Calculated properties

formula & symmetry & theory & splitting of the top two valence bands [eV] \\
\hline
monoclinic SrTi(PO$_4$)$_2$ & No. 15 & r²SCAN & 0.00 \\